PdPtMg2 [I4/mmm] by PET-MAD-S 1.6 (machine-learned potential) (remark: doubtful: it relaxed to a cell whose proportions differ from the given one's by over 8%) => modulus of rigidity (Hill average) 26.49 GPa, isotropic Young's modulus in the Voigt–Reuss–Hill (VRH) scheme 73.07 GPa, elastic stiffness constant C11 169.4 GPa, elastic stiffness constant C12 34.14 GPa, elastic stiffness constant C13 97.72 GPa, elastic stiffness constant C33 107.8 GPa
AlZnBTe4 [I-4] by DFT-r2SCAN => static dielectric constant 10
CuIr2Ti [I4/mmm] by DFT-r2SCAN => density of states within about 0.2 eV of the Fermi energy 0.795 states/eV per atom, mean Fermi speed 3.907 10⁵ m/s, orientationally averaged unscreened plasma frequency 5.591 eV, basal-plane Drude plasma energy ħω_p 5.659 eV, c-axis Drude plasma frequency 5.454 eV, ρ_0λ averaged over transport directions 8.133 10⁻¹⁶ Ω m²
ZnCd2CaTe4 [I-4] by DFT-HSE06 => calculated E_gap 2.1 eV